crystal; space group; method; calculated lowest direct bandgap [eV]
Mg2BaSb2; I4/mmm; DFT-LDA; 0.667